Computed values

DFT (PBEsol) gives the niobium molybdenum titanium oxide NbMoTi2O8 (space group C222) (-4.5% biaxial strain parallel to (001)) (remark: doubtful) an energy difference ΔE with respect to the unstrained lattice of 22.25 meV atom⁻¹ and an average in-plane normal stress (+ tensile, − compressive) of -6.265 GPa. DFT (PBEsol) gives In5N2As2Sb (space group R3m) (+1% uniaxial strain along [0001]) an energy difference ΔE with respect to the unstrained lattice of 0.715 meV atom⁻¹ and a stress along the uniaxial loading direction (positive for tension) of 1.014 GPa. PET-OMAD-S (machine-learned potential) gives ditantalum boride (space group I4/mcm) (+4.5% biaxial strain parallel to (001)) an energy difference ΔE with respect to the unstrained lattice of 68.95 meV atom⁻¹ and an average in-plane normal stress (+ tensile, − compressive) of 17.89 GPa. rev-vdW-DF2 predicts that the hafnium zirconium tin selenide Hf2ZrSn2Se10 (space group P-3m1) (+2% biaxial strain parallel to (0001)) has an energy difference ΔE with respect to the unstrained lattice of 7.591 meV atom⁻¹ and an average in-plane normal stress (+ tensile, − compressive) of 2.338 GPa.